Simulation summary

alpha-gallium mononitride, +6.75% [11$\bar{2}$0]/[1$\bar{1}$00] shear strain; DFT-LDA; computed band-gap energy: 1.88 eV [experiment: unstrained GaN (hexagonal, P63mc): band gap 3.45 eV]